DFT results

In₄TeSeS₂ (Cm), nanosheet, 1 layer
functional: r2SCAN+D4
remark: doubtful: it includes the strain energy of another functional's geometry
formation energy: -0.59 eV/atom

Ti2SeS (P-6m2), (11-20) surface, 11.5 Å film
functional: DFT (PBEsol)
density of states within about 0.2 eV of the Fermi level: 0.788 states/eV per atom

In₃PAs₂ (Imm2)
functional: PET-OMAD-S (machine-learned potential)
bulk modulus: 56 GPa

(100)-oriented LiTiO₂ surface (I4₁/amd), 10.2 Å film
functional: DFT (r2SCAN)
density of states within about 0.2 eV of the Fermi level: 0.350 states/eV per atom

Pd₂SiGe (Pmc2₁)
functional: DFT (r2SCAN)
remark: doubtful: it includes the strain energy of another functional's geometry
formation energy: -0.45 eV/atom

Zr3TiO8 (I-42m)
functional: DFT (PBEsol)
highest zone-centre vibration of the computed cell: 728.2 cm⁻¹

Ti₆CN₅ (P1̄), neutral missing N atom (v(N)) (site 3 of 3), 24-atom cell, from the pure elements
functional: DFT (PBEsol)
formation energy: 2.94 eV

(100)-oriented BiSbSe₃ surface (Pnma), 11.6 Å film
functional: DFT (PBE)
ionization potential: 5.32 eV